an interstitial C solute at the (011) twin grain boundary in C54-type TiSi₂ (0.88 solute atoms nm⁻², cell setting with a shortest and c longest) was studied in DFT (r2SCAN) (remark: not checked against measurements), where its segregation energy from the same sort of site in bulk TiSi2 (negative if bound) (most stable site) equals -0.14 eV.